{"compound": "Be₂Ir", "space_group": "I4/mmm", "method": "r²SCAN", "elastic shear modulus [GPa]": 127, "elastic modulus (E) [GPa]": 317}
{"compound": "TlBiSe₂ (thallium bismuth diselenide)", "space_group": "R-3m", "method": "r²SCAN+rVV10", "elastic shear modulus [GPa]": 23, "elastic modulus (E) [GPa]": 58}
{"compound": "Bi₃Tl", "space_group": "R-3m", "method": "r²SCAN+rVV10", "elastic shear modulus [GPa]": 11, "elastic modulus (E) [GPa]": 31}
{"compound": "PrNiC2", "space_group": "Amm2", "method": "r²SCAN", "elastic shear modulus [GPa]": 91, "elastic modulus (E) [GPa]": 228}
{"compound": "Al₄AgK₃O₈", "space_group": "P2₁/c", "method": "r²SCAN+rVV10", "elastic shear modulus [GPa]": 42, "elastic modulus (E) [GPa]": 108}
{"compound": "AlYSi₂O₄N₂", "space_group": "C2/c", "method": "r²SCAN", "elastic shear modulus [GPa]": 115, "elastic modulus (E) [GPa]": 286}
{"compound": "MnNi8", "space_group": "I4/mmm", "method": "r²SCAN", "elastic shear modulus [GPa]": 103, "elastic modulus (E) [GPa]": 265}
{"compound": "NiCo2(AsO4)2", "space_group": "Cmce", "method": "r²SCAN+U", "elastic shear modulus [GPa]": 65, "elastic modulus (E) [GPa]": 169}
{"compound": "Zn₂Cu₃Ni", "space_group": "P4/mmm", "method": "r²SCAN", "elastic shear modulus [GPa]": 55, "elastic modulus (E) [GPa]": 148}
{"compound": "ZrGa₂ZnN₄", "space_group": "P3m1", "method": "r²SCAN", "elastic shear modulus [GPa]": 108, "elastic modulus (E) [GPa]": 273}
{"compound": "Ni₂Ba₃O₆", "space_group": "R-3c", "method": "r²SCAN+U", "elastic shear modulus [GPa]": 52, "elastic modulus (E) [GPa]": 135}
{"compound": "BiRbO₃", "space_group": "Fd-3m", "method": "r²SCAN", "elastic shear modulus [GPa]": 53, "elastic modulus (E) [GPa]": 134}